Calculated properties

Task: estimate the PBEsol ΔSCF on r2SCAN+rVV10 geometries result for an Al atom (bonded to 3 Cl, and to 3 O of the surface) of intact adsorbed AlCl3 on AlN(0001) surface with 3/4 of the topmost Al atoms terminated by OH and the remaining 1/4 by H2O (surface coverage 1.00 nm⁻²) (remark: not checked against measurements; the slab has an unscreened polarization field; the surface is metastable, as it has a lower form; a bond of the surface opens).
Answer: Al 2p3/2 chemical shift referenced to the aluminum atom bonded to 3 Cl in the free AlCl3 molecule -3.38 eV

Task: estimate the HSE06 ΔSCF on r2SCAN+rVV10 geometries result for a surface Al atom (bonded to 5 O, and to Cl of the adsorbate; 0.1 Å below the adsorbate-free surface's top heavy atom) beside reacted HCl (split into Cl (on Al) and H (on O)) on pristine (1-102) facet of α-phase Al2O3 (surface coverage 0.82 nm⁻²) (remark: its lab check passed, but had no case like this; other products may be lower).
Answer: Al 2p3/2 core-level shift with respect to the substrate line 0.11 eV